CH3OH* → CH2OH* + H* on Ir(211) already carrying 1.8 × 10¹⁴ CH2CHCH2/cm², lateral cell area: 1.09 nm² / harmonic transition-state theory on rev-vdW-DF2 (remark: this method missed its lab check on clean surfaces' barriers) / log10 of the forward rate constant in s⁻¹ (200 °C) 8.3 / log10 of the forward rate constant in s⁻¹ (300 °C) 9.0 / log10 of the forward rate constant in s⁻¹ (400 °C) 9.6 / log10 of the backward rate constant in s⁻¹ (300 °C, per site at unit coverages) 2.1
reaction Ru(dmbd)(CO)3* + O* → Ru(CO)3* + CH3C(CH2)C(CH3)CH2O* on Ru(10-15), dmbd: 2,3-dimethylbutadiene / harmonic transition-state theory on rev-vdW-DF2 (remark: this method missed its lab check on barriers; the barrier may be far too high, as the path may not begin at the reactant's lowest pose) / log10 of the forward rate constant in s⁻¹ (200 °C, per site at unit coverages) -6.6 / log10 of the forward rate constant in s⁻¹ (300 °C, per site at unit coverages) -3.0 / log10 of the forward rate constant in s⁻¹ (400 °C, per site at unit coverages) -0.5 / log10 of the backward rate constant in s⁻¹ (300 °C, per site at unit coverages) -0.6
reaction Rh(C2H4)2(Cp)* → Rh(C2H4)2* + (Cp)* on Rh(211) precovered with 1.7 (Cp) per nm², lateral cell area: 1.78 nm² / harmonic transition-state theory on r2SCAN+rVV10//rev-vdW-DF2 (remark: the same calculation in rev-vdW-DF2 missed its lab check on clean surfaces' barriers; the layer rearranges into a higher form than its reference, and a lower one may exist; an adsorbate's ring lies on the surface, and has nearly left its metal; an adsorbed state may be short-lived; the saddle has no imaginary mode on a rigid slab; the search may have missed a lower arrangement of the layer; the saddle is mainly another motion than the bond's breaking; the slab's lower magnetic state isn't used; may be too fast, as any rise to the separated fragments isn't counted) / log10 of the forward rate constant in s⁻¹ (200 °C) 8.8 / log10 of the forward rate constant in s⁻¹ (300 °C) 9.5 / log10 of the forward rate constant in s⁻¹ (400 °C) 10.0